DFT results

[PBEsol on HSE06 geometries] monoclinic HfO2 (P21/c), Ba on Hf's site next to Nb on Hf's site, charge -2, spin 1/2, about C1 symmetry, nucleus: O with 1 Nb at 1.92 Å, 1 Hf at 1.98 Å and 1 Ba at 2.37 Å, 1.92 Å from the atom with the most spin: ¹⁷O isotropic hyperfine coupling constant = 1.69 MHz, ¹⁷O anisotropic HFCC A_aniso (A∥ = A_iso + 2A_aniso) = -1.31 MHz, ¹⁷O nuclear quadrupole coupling e²Qq/h = 2.47 MHz, Voronoi spin population of the atom = 0.008 electrons